First-principles data

Calculations on ordered AlP0.5Sb0.5 (P3m1, no. 156) (-1% uniaxial strain along [11-20]) with CHGNet 0.3.0 (machine-learned potential) yield a lowest optical phonon at the zone centre (negative if imaginary) of 52.87 cm⁻¹.
With GGA-PBEsol, we obtain for Si3Ge2C3 (Cmm2, no. 35) (-1.5% biaxial strain in the (001) plane) a calculated band gap of 0.00 eV.
With GGA-PBE, we obtain for BaCaTi2O6 (Amm2) a hole mass (harmonic mean over directions) of 1.310 m_e.
With GGA-PBEsol, we obtain for ordered Sn2.25Si0.75O4 (C222, no. 21) (-3% biaxial strain in the (001) plane) a volume of 13.6 Å³/atom.